| formula | system | functional | remark | out-of-plane IR intensity per cell [km/mol] |
|---|---|---|---|---|
| 2×1-reconstructed (100) face of silicon with one hydrogen atom chemisorbed on every dimer atom | band of the bend of SiH bonded to three Si (6 modes per cell) at the reacting site before the step Si-H* + Hf(NEtMe)4 → Si-Hf(NEtMe)3* + HNEtMe, slab model with a cell area of 1.2 nm² | rev-vdW-DF2 | not checked against measurements | 0.7 |